Simulation summary

| Formula | Space group | System | Theory | Remark | Surface energy per unit area [J/m^2] |
|---|---|---|---|---|---|
| Y2SrF8 | C2 | (001)-oriented surface, slab thickness = 10.3 Å | DFT-r2SCAN | - | 0.62 |
| NiRuMo | P21/m | (010)-oriented surface, slab thickness = 8.4 Å | r2SCAN+rVV10 | doubtful: it includes the strain energy of another functional's geometry | 2.99 |
| CdZn2S3 | P31m | (10-10) surface, 17.5 Å film | DFT-r2SCAN | - | 0.44 |
| barium silicide (BaSi2) | C2/m | (010)-oriented surface, slab thickness = 10.4 Å | DFT-r2SCAN | - | 0.66 |
| InPt4 | I4/m | (100)-oriented surface, slab thickness = 12.5 Å | HISS | doubtful: it includes the strain energy of another functional's geometry | 1.77 |
| MgLiCl2Br | P21/m | (010)-oriented surface, slab thickness = 11.3 Å | DFT-PBEsol | - | 0.26 |
| MgAu2Bi | P4/mmm | (110) surface, 4.8 Å film | r2SCAN+D4 | doubtful: it includes the strain energy of another functional's geometry | 0.75 |
| GaCu2La2 | P4/mbm | (101)-oriented surface, slab thickness = 5.2 Å | DFT-HSE06 | doubtful: it includes the strain energy of another functional's geometry | 0.91 |
| BiCaO2Cl | P21/m | (001)-oriented surface, slab thickness = 14.9 Å | DFT (LDA) | doubtful: it includes the strain energy of another functional's geometry | 0.83 |
| VTlK2Se4 | I-42m | (100)-oriented surface, slab thickness = 7.8 Å | DFT-PBEsol | - | 0.18 |
| Co2Ir3W | C2/m | (110)-oriented surface, slab thickness = 5.1 Å | DFT-PBEsol | - | 3.27 |
| Al9TaTi2 | C2/m | (100)-oriented surface, slab thickness = 20.5 Å | DFT-PBEsol | - | 1.72 |
| Pd5NbMg4 | P4/mmm | (101)-oriented surface, slab thickness = 8.7 Å | HSEsol | doubtful: it includes the strain energy of another functional's geometry | 1.71 |
| AuPdZr4 | P4/mmm | (110)-oriented surface, slab thickness = 9.3 Å | PET-MAD-S 1.6 (machine-learned potential) | - | 1.82 |
| Co2Fe6N | I4/mmm | (101)-oriented surface, slab thickness = 16.5 Å | DFT-r2SCAN | - | 2.43 |
| chalcopyrite ZnSiSb2 | - | (110)-oriented surface, slab thickness = 8.5 Å | DFT-PBEsol | - | 0.63 |
| FeTi4 | I4/m | (100)-oriented surface, slab thickness = 14.1 Å | r2SCAN+rVV10 | - | 2.69 |
| Sc5SbTe4 | I4/m | (100)-oriented surface, slab thickness = 9.2 Å | DFT-r2SCAN | - | 0.61 |
| NbTi2CN2 | I4mm | (110)-oriented surface, slab thickness = 8.6 Å | r2SCAN+SOC | - | 1.56 |
| InZnCsP2 | C2/m | (010)-oriented surface, slab thickness = 4.2 Å | DFT-HSE06 | - | 0.39 |
| IrRh2Ni2Al5 | P4/mmm | (110) surface, 4.2 Å film | SG4 | doubtful: it includes the strain energy of another functional's geometry | 2.15 |
| PtY5Te4 | I4/mmm | (110)-oriented surface, slab thickness = 11.9 Å | BEEF-vdW | doubtful: it includes the strain energy of another functional's geometry | 0.50 |
| Al5InAs6 | C2 | (100)-oriented surface, slab thickness = 12.2 Å | PET-OMAD-S (machine-learned potential) | - | 0.77 |
| CuNiYMg | F-43m | (110)-oriented surface, slab thickness = 4.6 Å | DFT-r2SCAN | - | 1.03 |